Computed values

Zn3SSeTe (Imm2), (100) surface, 8.1 Å film; rVV10; E_vac − E_VBM 5.35 eV
Cu1 P1 S1(0 1 0) surface (#62), t_film = 8.8 Å; MS-PBEl (remark: doubtful: it includes the strain energy of another functional's geometry); surface energy 0.36 J m⁻²
Ba2ZnAsBi (P21/m); SevenNet-0 (machine-learned potential); E_f -0.89 eV per atom
Pd1 Ru5 Zr6(0 0 1) surface (#71), t_film = 20.7 Å; DFT-PBEsol; surface energy 2.16 J m⁻²